DFT results

We ran r2SCAN on Hf2AlN (R-3m) and found that its mean Bader basin volume (Hf) is 14.4 Å³, its mean Bader basin volume (Al) is 22.4 Å³ and its mean Bader basin volume (N) is 11.6 Å³.
We ran r2SCAN on Ti3MoIr2 (Cmmm, No. 65) and found that its reflectance (450 nm) is 57 %, its reflectance (550 nm) is 64 %, its reflectance (633 nm) is 63 % and its reflectance (650 nm) is 63 %.
When SrEuZn2O2S2 (P3m1) is calculated with r2SCAN, the shear modulus is 31.5 GPa, the Young's modulus is 82.3 GPa, the Poisson ratio is 0.30, the density is 5.12 g/cm³, the hydrostatic bulk modulus is 69.4 GPa and the universal anisotropy index is 0.11.
When BaYFe4O7 (P2_1, No. 4) is calculated with r²SCAN+U, the electrons per atom (filled shells, O 2p) is 5.2 and the band centre from the valence band top (filled shells, O 2p) is -3.90 eV.
When NdIr2B2 (Fddd, No. 70) is calculated with r2SCAN, the reflectance (450 nm) is 42 %, the reflectance (550 nm) is 38 %, the reflectance (633 nm) is 37 % and the reflectance (650 nm) is 36 %.
We ran r²SCAN+U on Zn2MnSbO6 (P1, No. 1) and found that its nearest neighbours (Mn–O) is 1.91 Å, its nearest neighbours (Sb–O) is 1.95 Å and its nearest neighbours (Zn–O) is 1.96 Å.
We ran r2SCAN on Ca12PdZn6 (Im-3) and found that its field gradient Vzz (Ca) is 1.23 ×10²¹ V/m², its field gradient's asymmetry (Ca) is 0.73, its quadrupole coupling size (Ca) is 1.22 MHz, its highest NQR line (Ca) is 0.246 MHz, its field gradient Vzz (Pd) is 0.00 ×10²¹ V/m² and its field gradient Vzz (Zn) is 3.13 ×10²¹ V/m².
When Nb4Ir5Ga (Pmmm) is calculated with r2SCAN, the plasma frequency is 5.73 eV, the rms Fermi velocity is 5.40 ×10⁵ m/s, the resistivity times mean free path is 8.79 ×10⁻¹⁶ Ω m², the lowest plasma frequency is 3.61 eV, the highest plasma frequency is 6.93 eV and the resistivity times mean free path along best axis is 6.09 ×10⁻¹⁶ Ω m².